Simulation summary

With r2SCAN+rVV10, we obtain for Tl5NpSe4 [C2/m] an abs(m_spin) on Np (SOC) of 3.43 μB and a total spin magnetic moment with spin-orbit coupling of 3.60 μB per formula unit.

With r2SCAN, we obtain for V4CrIr5 [P4/mmm] a V–Ir nearest-neighbor distance of 2.63 Å and a Cr–Ir nearest-neighbor distance of 2.69 Å.